DFT results

[r²SCAN] Bi1 Ca2 Pd6 (space group C2/m): calcium 3d density of states at the Fermi energy per eV per calcium atom = 0.21, palladium 4d density of states at the Fermi energy per eV per palladium atom = 0.33, bismuth 6s density of states at the Fermi energy per eV per bismuth atom = 0.080, bismuth 6p density of states at the Fermi energy per eV per bismuth atom = 0.72
[r²SCAN] Mg6 Sr1 Y5 (space group Immm): elastic tensor component C44 = 39.3 GPa, elastic tensor component C55 = 9.6 GPa, elastic tensor component C66 = 39.2 GPa